PBEsol predicts that a neutral Cd vacancy (site 4 of 4) in Cd4SnS4Se (space group Cm) (30-atom cell) has a mean radial shift ⟨Δr⟩ of the defect's first neighbours (negative if inward) of 0.135 angstrom and a largest displacement of a host atom of 0.155 angstrom. PBEsol gives the In<sub>3</sub>Sn (111) surface (space group Pm-3m) (8.1 Å film) (remark: doubtful) a work function φ of 3.96 eV. r2SCAN gives a V<sub>Rh</sub><sup>0</sup> center in La<sub>2</sub>RhPtP<sub>2</sub> (space group P3m1) (54-atom cell, from the pure elements) a formation energy E<sub>f</sub> of 1.04 eV. vdW-DF2 gives Ag<sub>2</sub>GeTe<sub>3</sub> (space group Cm) a density of states within about 0.4 eV of the Fermi energy of 0.309 states/eV per atom. HSE06 gives the Ag<sub>2</sub>SO<sub>3</sub> (001) surface (space group P2<sub>1</sub>/c) (4.7 Å film) an E<sub>surf</sub> of 0.21 J/m^2. r2SCAN gives the (110) surface of Pb5SSe4 (space group I4/m) (13.6 Å film) a calculated E<sub>g</sub>^dir of 1.322 eV. r2SCAN gives Hf substituting for Ta in TaIrSi (space group Pnma) (12.5% Hf) a density of states within about 0.4 eV of the Fermi energy of 0.313 states/eV per atom. LDA predicts that Ca substituting for Ti in C15 TiCo2 (space group Fd-3m) (1 in 8) (remark: doubtful: it includes the strain energy of another functional's geometry) has a substitutional energy of 1.83 eV.